{"compound": "ordered Mo0.5W0.5N", "space_group": "P-6m2, No. 187", "system": "periodic 2/2 multilayer", "method": "PBE", "volume [Å³/atom]": 10.1}
{"compound": "NaAgCl2", "space_group": "Pmmn, No. 59", "system": "periodic 2/2 multilayer", "method": "r²SCAN", "remark": "doubtful: it includes the strain energy of another functional's geometry", "formation energy [eV/atom]": -1.36}
{"compound": "YInN2", "space_group": "R-3m, No. 166", "method": "PET-MAD-S 1.6 (machine-learned potential)", "volume [Å³/atom]": 13.5}
{"compound": "Ta2PSbS2", "space_group": "Cm, No. 8", "method": "MS2", "remark": "doubtful: it includes the strain energy of another functional's geometry", "formation energy [eV/atom]": -0.60}
{"compound": "GaS", "system": "freestanding sheet", "method": "PBE+D3(BJ)", "lattice constant a [Å]": 3.605, "mean distance to the nearest neighbour [Å]": 2.357, "height between the outermost atoms [Å]": 4.671}
{"compound": "ordered AlAs0.5P0.5", "space_group": "Pmmn, No. 59", "system": "periodic 2/2 multilayer", "method": "PBE", "density [g/cm³]": 3.805, "mean distance to the nearest neighbour [Å]": 2.537, "lattice constant a [Å]": 3.636, "lattice constant b [Å]": 5.160, "lattice constant c [Å]": 7.437, "mean distance from P to its 6 nearest neighbours [Å]": 2.539}
{"compound": "Zn4S2SeTe", "space_group": "Pm, No. 6", "method": "PBE", "volume [Å³/atom]": 23.2}
{"compound": "TiTaW", "space_group": "Imma", "method": "r²SCAN", "volume [Å³/atom]": 17.0}
{"compound": "HfSSe", "space_group": "P3m1", "method": "rev-vdW-DF2", "volume [Å³/atom]": 23.2}
{"compound": "BaPBr", "space_group": "Cc, No. 9", "method": "r²SCAN", "remark": "doubtful: it includes the strain energy of another functional's geometry", "formation energy [eV/atom]": -1.08}
{"compound": "ScTlSeS", "space_group": "P21/m, No. 11", "system": "periodic 2/2 multilayer", "method": "PBEsol", "density [g/cm³]": 6.348, "mean distance to the nearest neighbour [Å]": 2.737, "lattice constant a [Å]": 8.644, "lattice constant b [Å]": 3.817, "lattice constant c [Å]": 11.61, "β of the conventional cell [°]": 100.2}
{"compound": "PdCo4", "space_group": "C2/m, No. 12", "method": "r²SCAN", "density of states within about 0.4 eV of the Fermi level [states/eV per atom]": 0.841, "spin polarisation near the Fermi level [%]": -70.27, "largest spin moment on one atom [μB]": 2.013}
{"compound": "HfTiTa2Nb2C6", "space_group": "P3m1", "system": "1 + 1 superlattice", "method": "PBEsol", "density of states within about 0.4 eV of the Fermi level [states/eV per atom]": 0.305}
{"compound": "TiCrN2", "space_group": "P4/nmm, No. 129", "system": "periodic 4/4 multilayer", "method": "MACE-MPA-0 (machine-learned potential)", "remark": "not the ground state", "formation energy [eV/atom]": -1.09}
{"compound": "PdNiSi2", "space_group": "Pmn21", "method": "PBE", "density [g/cm³]": 6.699, "mean distance to the nearest neighbour [Å]": 2.357, "lattice constant a [Å]": 3.410, "lattice constant b [Å]": 5.434, "lattice constant c [Å]": 5.921, "mean distance from Si to its 8 nearest neighbours [Å]": 2.518}
{"compound": "MnFe2Co", "space_group": "Pmmm", "method": "PBE", "lattice constant a [Å]": 2.809, "lattice constant b [Å]": 4.026, "lattice constant c [Å]": 4.033, "density [g/cm³]": 8.213, "mean distance to the nearest neighbour [Å]": 2.455, "mean distance from Co to its 8 nearest neighbours [Å]": 2.456}